First-principles data

The initial uptake of bis(ethylcyclopentadienyl)ruthenium with no inhibitor on bare Ru(0001) versus bare amorphous Al2O3 (precursor at 10 Pa) was studied in transition-state theory on r2SCAN+rVV10 (no better than guessing on published processes) (remark: this method missed its lab check on sticking probabilities; first steps on ideal surfaces, not a film's selectivity; one patch of a glass that a learned potential made; the limits are for a further step that takes 1 s or no time; this approach missed its lab check on selectivity; uptake on Ru(0001) may be too high; uptake on bare Al2O3 may be too high), where its lower limit of log10 of the uptake rate on Ru(0001) over that on bare Al2O3 (150 °C) equals 0.0, its lower limit of log10 of the uptake rate on Ru(0001) over that on bare Al2O3 (250 °C) equals 0.0, its lower limit of log10 of the uptake rate on Ru(0001) over that on bare Al2O3 (350 °C) equals 10.3, its upper limit of log10 of the uptake rate on Ru(0001) over that on bare Al2O3 (150 °C) equals 20.2, its upper limit of log10 of the uptake rate on Ru(0001) over that on bare Al2O3 (250 °C) equals 19.8 and its upper limit of log10 of the uptake rate on Ru(0001) over that on bare Al2O3 (350 °C) equals 19.4.